First-principles data

At the CHGNet 0.3.0 (machine-learned potential) level, cubic Laves phase uranium dialuminide (+1% uniaxial strain along [001]) shows a total energy per atom referenced to zero strain of 0.167 meV atom⁻¹ and a uniaxial stress (tension positive) of 0.254 GPa.